Simulation summary

According to r2SCAN, CdPb3S2Se2 (R3m, rhombohedral) (under biaxial strain of -0.75% in the (11-20) plane) has an average volume per atom of 26.1 Å^3/atom.